Within r2SCAN+U, Ba7Ni2O9 (No. 225) is found to have a magnetization M of 0.00 μ_B/atom.

ThCr2Si2-type Co2LaSi2 was studied in r2SCAN meta-GGA, where its magnetization M equals 0.00 μ_B/atom.

Within HSE06 hybrid DFT, LiP3Si2 (No. 36) is found to have a magnetization M of 0.00 μ_B/atom.

Within r2SCAN meta-GGA, AlPSe4 (No. 82) is found to have a magnetization M of 0.00 μ_B/atom.

Within GGA-PBEsol, Hg2Mg (No. 139) is found to have a magnetization M of 0.00 μ_B/atom.

Within GGA-PBEsol, GeLiNi (No. 129) is found to have a magnetization M of 0.00 μ_B/atom.

Within HSE06 hybrid DFT, Cs3MoN5W (No. 161) is found to have a magnetization M of 0.00 μ_B/atom.

SbSrZr (No. 129) was studied in r2SCAN meta-GGA, where its magnetization M equals 0.00 μ_B/atom.

Ca2InRh3 (No. 166) was studied in r2SCAN meta-GGA, where its magnetization M equals 0.00 μ_B/atom.

Within optB86b-vdW, cadmium perrhenate (CdRe2O8) (No. 164) is found to have a magnetization M of 0.00 μ_B/atom.

AuB6C6Li5 (No. 166) was studied in r2SCAN meta-GGA, where its magnetization M equals 0.00 μ_B/atom.

Within r2SCAN+U, AlO6VW (No. 65) is found to have a magnetization M of 0.00 μ_B/atom.